DFT results

Compound	System	Method	Remark	Core-level In 3d binding-energy shift (relative to its element's mean in the defect-free film) [eV]
amorphous indium-gallium oxide (1:1 In:Ga)	In atom (with a share of the trapped electrons; neighbours O at 2.11, 2.15, 2.15, 2.26 and 2.47 Å; nearest metal Ga at 3.06 Å; 2.13 Å from the defect) at an O vacancy (charge 0; the missing O was bonded to 3 In and 1 Ga; nearest metals Ga at 1.6 Å, In at 2.1 Å, In at 2.3 Å, In at 2.6 Å and In at 3.2 Å)	r2SCAN ΔSCF	not checked against measurements; a learned potential made the glass	-0.32
amorphous In-Ga-Zn oxide (In:Ga:Zn = 10:1:1)	In atom (with a share of the trapped electrons; neighbours O at 2.10, 2.20, 2.24 and 2.26 Å; nearest metal In at 2.75 Å; 2.78 Å from the defect) at an O vacancy holding one H (charge -1; as H on metal; the missing O was bonded to 4 In; nearest metals In at 2.0 Å, In at 2.4 Å, Zn at 2.6 Å, In at 2.8 Å and In at 2.8 Å)	HSE06 ΔSCF on r2SCAN geometries	not checked against measurements; a learned potential made the glass; it may ionize in a larger cell; metals trap two of the electrons, and in HSE06 such forms are almost never as stable as charge +1; includes a lasting rearrangement of the glass; without the cell's charged background, about 0.2 eV higher per unit of positive charge	-0.21
amorphous indium-gallium oxide (2:1 In:Ga)	In atom (neighbours O at 2.07, 2.09, 2.16, 2.23, 2.37 and 2.55 Å; nearest metal Ga at 3.20 Å; 3.06 Å from the defect) at interstitial H (charge +1; as a hydroxyl; nearest metals In at 2.5 Å, In at 2.5 Å, In at 2.8 Å, In at 3.0 Å and In at 3.1 Å)	LAK ΔSCF on r2SCAN geometries	not checked against measurements; a learned potential made the glass; without the cell's charged background, about 0.2 eV higher per unit of positive charge	0.37
amorphous indium gallium zinc oxide with an atomic ratio of In:Ga:Zn = 2:1:3	In atom (with a share of the trapped electrons; neighbours O at 2.13, 2.36, 2.37 and 2.41 Å; nearest metal Zn at 3.17 Å; 2.02 Å from the defect) at an O vacancy (charge 0; the missing O was bonded to 2 In and 1 Zn; nearest metals In at 2.0 Å, Zn at 2.3 Å, In at 2.6 Å, Zn at 2.6 Å and In at 3.0 Å)	r2SCAN ΔSCF	not checked against measurements; a learned potential made the glass; it may ionize in a larger cell	-0.71